{"formula": "antipolar Pbca HfO2 (210) slab in vacuum (8 cation layers)", "case": "indices for (a, b, c) = (10.0, 5.2, 5.0) Å, 3 H2O(ads) per 73 Å² on each side", "xc": "one-shot HSE06 on r²SCAN+rVV10 orbitals and geometries", "remark": "not checked against measurements; sensitive to the arrangement of H; the k-mesh can miss a band edge", "ionisation energy (mean of both faces) [eV]": 7.08, "EA (average of both surfaces) [eV]": 1.31, "theoretical band gap (counting any surface states) [eV]": 5.76}